Computed values

amorphous InGaZnO4, O atom (bonded to 1 In and 2 Ga; 3.35 Å from the defect) at interstitial H (charge -1; as a hydroxyl; nearest metals Zn at 2.3 Å, Ga at 2.3 Å, Ga at 2.5 Å, Ga at 2.6 Å and Zn at 2.9 Å)
functional: r2SCAN meta-GGA
remark: not checked against measurements; a learned potential made the glass; it may ionize in a larger cell; metals trap two of the electrons, and in HSE06 such forms are almost never as stable as charge +1; without the cell's charged background, about 0.2 eV higher per unit of positive charge; with the core hole its sign may differ
O 1s binding energy shift in the initial-state approximation, relative to the O mean in the pristine film: 0.42 eV
initial-state O 1s core-level binding energy shift relative to the same atom in the defect-free structure: -0.07 eV